Computed values

Calculations on NiCu5 [Amm2] with r2SCAN yield a volume of 11.2 Å³ per atom.

Calculations on the In_Cu defect in orthorhombic SrCuO2 (1 in every 8 substituted) with r2SCAN yield a density of states within about 0.4 eV of the Fermi level of 0.222 states/eV per atom.

Calculations on orthorhombic ZnGeN2 [Pna21] with PET-OMat-S+D3(BJ) (machine-learned potential) yield a formation energy of -0.34 eV per atom.

Calculations on Pb substituting for Al (site 1 of 2) in In2GaAl3Sb6 [P1] (1 in 9) with SevenNet-l3i5+D3(BJ) (machine-learned potential) yield a substitution energy of 0.56 eV.

With r2SCAN, we obtain for the Au4Ag3Sn2(100) surface [C2/m, monoclinic] (8.7 Å thin film) (remark: doubtful) a work function of 4.36 eV.

With PBEsol, we obtain for the F_O defect (site 3 of 4) in CaZrTi2O7 [C2, monoclinic] (1 in every 21 substituted) a net spin moment of the cell of 1 μB and a largest spin moment on one atom of 0.360 μB.

Calculations on the La_Li (q = 0) defect (site 2 of 3) in Li3LaAt6 [C2, monoclinic] (simulation box of 30 atoms) with PBEsol yield a net spin moment of the cell of 2 μB and a largest spin moment on one atom of 0.482 μB.

Calculations on ordered Ag4Al1.5Ga1.5 [Pm, monoclinic] with HSE06 yield a formation energy of -0.02 eV per atom.